Calculated properties

compound, case, method, remark, "free surface segregation energy E_seg (bulk Mo substitutional reference, as-cleaved solute site, exothermic negative) [eV]"
Mg at the Σ13 (431)[1̄11] symmetric tilt grain boundary in bcc Mo, one solute per 1.01 nm² of boundary area, r2SCAN, not checked against measurements, -1.33